DFT results

Task: estimate the rev-vdW-DF2 result for MgPbO2 (space group P4/nmm, No. 129).
Answer: density 5.990 g/cm³, mean distance to the nearest neighbour 2.167 Å, lattice constant a 3.997 Å, lattice constant c 9.144 Å and mean distance from the Pb site to its 4 nearest neighbours 2.335 Å